Computed values

According to rev-vdW-DF2, the surface step CH₂C(O)O* + O* → CHC(O)O* + OH* on the (111) face of iridium has a C-H distance in the transition state (breaking bond) of 1.46 Å, a H-O distance in the transition state (forming bond) of 1.16 Å, a magnitude of the transition state's imaginary frequency (rigid slab) of 1217 cm-1, a net Bader charge on the adsorbate in the transition state of -1.26 e and a zero-point correction to the forward barrier of -0.17 eV.

At the rev-vdW-DF2 level, the decomposition of surface-bound CHC(O)CHC(C)O to surface-bound CC(O)CHC(C)O and hydrogen adatom on Mo(111) shows a C-H distance in the transition state (breaking bond) of 1.41 Å, a magnitude of the transition state's imaginary frequency (rigid slab) of 738 cm-1, a net Bader charge on the adsorbate in the transition state of -3.05 e and a zero-point correction to the forward barrier of -0.18 eV.